First-principles data

crystal	symmetry	case	functional	remark	result
ZnMnBr₄	P2/m	-	rev-vdW-DF2	-	mean distance from the Mn site to its 6 nearest neighbours 2.673 Å
HfZrO₄ (hafnium zirconate)	P4̄m2	(100) plane strained biaxially by -1.5%	DFT (PBEsol)	-	volume 10.8 Å³/atom
NbAg	P4/nmm	+0.5% biaxial strain in the (001) plane	r2SCAN meta-GGA	-	lattice constant a 3.439 Å; lattice constant c 6.086 Å; density 9.263 g/cm³; mean distance to the nearest neighbour 2.795 Å; shortest distance from Ag to its first shell of neighbours 2.815 Å; longest distance from Ag to its first shell of neighbours 3.439 Å
Hf2Si3C4Ge	R3m	-	rev-vdW-DF2	-	calculated band gap 0.00 eV
NiSi (nickel monosilicide)	Pmmn	+2.4% biaxial strain in (100), no Poisson relaxation	DFT (PBEsol)	-	mean distance to the nearest neighbour 2.391 Å; shortest distance from Si to its first shell of neighbours 2.391 Å; longest distance from Si to its first shell of neighbours 2.398 Å
Mg2ScSbO2	I4/mmm	at 4 GPa	WC	-	density of states within about 0.2 eV of the Fermi level 0.025 states/eV per atom
VTiI₆	P3̄1m	-	PBE+D3(BJ)	-	volume 34.0 Å³/atom
gamma′-GaNi₃	-	-	DFT (PBEsol)	without LO-TO splitting	highest zone-center phonon frequency 285 cm-1
Mn3O2F4	Pmn21	-	RPBE	-	largest spin moment on one atom 4.239 μB
Ti₃CN₂	Cmmm	-	LDA (VWN)	-	density of states within about 0.4 eV of the Fermi level 0.353 states/eV per atom
CoSrOTe	Cmcm	-	DFT (PBEsol)	doubtful	spin polarisation near the Fermi level -49.37 %
Ge₄C	I4̄m2	-	DFT (PBEsol)	-	density of states within about 0.2 eV of the Fermi level 0.082 states/eV per atom